[optB88-vdW//rev-vdW-DF2] reaction MoO2(acac)2* → MoO(acac)2* + O* on Mo(110) precovered with 9.1 NH per nm², 1.75 nm² cell, acac: acetylacetonate (remark: the same calculation in rev-vdW-DF2 missed its lab check on clean surfaces' barriers; the layer has a lower arrangement that the search missed; the barrier may be too high, as the path starts above the reactants' lowest state; the layer rearranges into a higher form than its reference, and a lower one may exist; any barrier to entering the layer is left out): energy of the activated complex relative to the reactant in the gas phase = -2.41 eV
[r2SCAN+rVV10//rev-vdW-DF2] the reaction HCOOH* → COOH* + H* on Rh(111) precovered with 3.0 PF3 per nm², 1.01 nm² cell (remark: the same calculation in rev-vdW-DF2 missed its lab check on clean surfaces' barriers; any barrier to entering the layer is left out; the slab's lower magnetic state isn't used): energy of the activated complex relative to the reactant in the gas phase = -0.64 eV
[r2SCAN+rVV10//rev-vdW-DF2] HCOOH* → HCO* + OH* on ruthenium(0001) with a preadsorbed cymene layer of 0.6 molecules per nm², 1.59 nm² cell, cymene: p-cymene (remark: the same calculation in rev-vdW-DF2 missed its lab check on clean surfaces' barriers; any barrier to entering the layer is left out): energy of the activated complex relative to the reactant in the gas phase = -0.72 eV
[rev-vdW-DF2] reaction Ir(C2H4)2(Cp)* → Ir(cyclo[CCHCHCHCH])(C2H4)2* + H* on Ir(211) precovered with 5.5 H per nm², simulation cell of 1.82 nm² in the surface plane (remark: this method missed its lab check on clean surfaces' barriers; the barrier may be far too high, as the path may not begin at the reactant's lowest pose): energy of the activated complex relative to the reactant in the gas phase = -2.13 eV, TS energy shift, covered minus clean surface, gas-referenced = 1.69 eV